Simulation summary

initially bare NiAl(110), then modified (added Cl: 4.3 per nm²), recoil ejection of Al from the surface, kick along the outward normal to the Al atom, which has 6 Al-Ni, 4 Al-Al and 1 Al-Cl bonds to the surface and lies 1.92 Å below the highest atom, 0.92 nm² cell at 0 K by r²SCAN => mean length of its Al-Ni bonds to the surface (before the kick) 2.50 Å, mean length of its Al-Al bonds to the surface (before the kick) 2.88 Å, length of its Al-Cl bond to the surface (before the kick) 2.47 Å, Bader charge of the kicked Al (before the kick) 1.72 e, mean Bader charge of the Al bonded to it (before the kick) 1.79 e, mean Bader charge of the Cl bonded to it (before the kick) -0.76 e